{"formula": "2H-AgAlO2", "xc": "DFT (r2SCAN)", "density [g/cm³]": 6.298, "mean distance to the nearest neighbour [Å]": 1.965, "lattice constant a [Å]": 2.879, "lattice constant c [Å]": 12.25, "shortest distance from Ag to another atom [Å]": 2.110, "experiment": "a = 2.896, c = 12.219 Å (2H, single crystal, X-ray diffraction)"}
{"formula": "Tl2PdCl3Br", "sg": "Amm2", "xc": "PBEsol+DMFT", "calculated band gap [eV]": 0.92}
{"formula": "In4GaAsSb4", "sg": "Imm2, no. 44", "xc": "DFT-PBEsol", "bulk modulus [GPa]": 46}
{"formula": "InNi2Si2", "sg": "I4/mmm", "case": "on the lattice of MgNi2Si2", "xc": "WC", "density of states within about 0.2 eV of the Fermi level [states/eV per atom]": 0.533}
{"formula": "Si2N2O", "sg": "Cmc21, no. 36", "case": "+1.5% (001) biaxial strain", "xc": "B1WC", "calculated smallest direct gap [eV]": 6.304}
{"formula": "Al2PAs", "sg": "R-3m", "case": "+2.4% biaxial strain in the (0001) plane", "xc": "PET-OMat-S (machine-learned potential)", "lowest optical phonon at the zone centre (negative if imaginary) [cm⁻¹]": 59.75}
{"formula": "CdSnO3", "sg": "P21/m, no. 11", "case": "[010] axis strained uniaxially by -0.75%", "xc": "WC", "volume [Å³/atom]": 15.4}
{"formula": "Zr5Zn", "sg": "P-62m", "xc": "DFT (LDA)", "remark": "doubtful: it includes the strain energy of another functional's geometry", "formation energy [eV/atom]": 0.00}
{"formula": "WPt", "sg": "Pmma, no. 51", "xc": "MACE-MPA-0 (machine-learned potential)", "bulk modulus [GPa]": 322}
{"formula": "Ba2OsBiO6", "sg": "R-3, no. 148", "case": "at 1.5 gigapascals", "xc": "DFT (r2SCAN)", "remark": "not the ground state", "lowest optical phonon at the zone centre (negative if imaginary) [cm⁻¹]": 36.86}
{"formula": "ZnGaAlSeS2Te", "sg": "P1", "xc": "DFT-PBEsol", "bulk modulus [GPa]": 44}
{"formula": "BeHF", "sg": "I212121, no. 24", "case": "-1% (100) biaxial strain", "xc": "DFT (r2SCAN)", "longest distance from F to its first shell of neighbours [Å]": 1.546, "strain normal to the (100) plane [%]": -0.013}
{"formula": "BaScB2O6", "sg": "R-3, no. 148", "xc": "SevenNet-0 (machine-learned potential)", "lowest optical phonon at the zone centre (negative if imaginary) [cm⁻¹]": 61.34}
{"formula": "Mg2Zn2SnGeO8", "sg": "C2/m, no. 12", "xc": "SevenNet-l3i5 (machine-learned potential)", "remark": "without LO-TO splitting", "highest zone-center phonon frequency [cm-1]": 643}
{"formula": "Lu2ZrInO", "sg": "P4/mmm, no. 123", "xc": "WC", "calculated band gap [eV]": 0.00}
{"formula": "Hf2W3Mn", "sg": "R-3m", "xc": "DFT-PBEsol", "remark": "without LO-TO splitting", "highest zone-center phonon frequency [cm-1]": 306}
{"formula": "Fe4SbAs", "sg": "Imma, no. 74", "xc": "r²SCAN+rVV10", "remark": "doubtful: it includes the strain energy of another functional's geometry", "energy of mixing from Fe2As and Fe2Sb in the P4/nmm structure [meV/atom]": 29.44}
{"formula": "Au3Ag4", "sg": "Immm", "case": "+2.4% uniaxial strain along [010]", "xc": "DFT (r2SCAN)", "density of states within about 0.2 eV of the Fermi level [states/eV per atom]": 0.230, "energy relative to the unstrained cell [meV/atom]": 1.819, "uniaxial stress, positive in tension [GPa]": 1.443}
{"formula": "YLu3Zr2P6", "sg": "Amm2, no. 38", "xc": "DFT-PBEsol", "remark": "doubtful: it relaxed to a cell whose proportions differ from the given one's by over 8%", "bulk modulus [GPa]": 112}
{"formula": "Pb2ZrTiO6", "sg": "Cm, no. 8", "case": "-4.5% (010) biaxial strain", "xc": "hybrid DFT (HSE06)", "calculated band gap [eV]": 3.17}
{"formula": "HfZr2Cu", "sg": "P4/mmm, no. 123", "case": "+0.8% (001) biaxial strain", "xc": "rMS-RPBEl", "calculated band gap [eV]": 0.00}
{"formula": "Ba2HfTiRh2Sb4", "sg": "C222, no. 21", "xc": "mBEEF", "formation energy [eV/atom]": -0.81}
{"formula": "Nb2PdC", "sg": "R-3m, no. 166", "xc": "optB88-vdW", "formation energy [eV/atom]": -0.48}
{"formula": "YScSi2", "sg": "Amm2", "xc": "r²SCAN+SOC", "formation energy [eV/atom]": -0.87}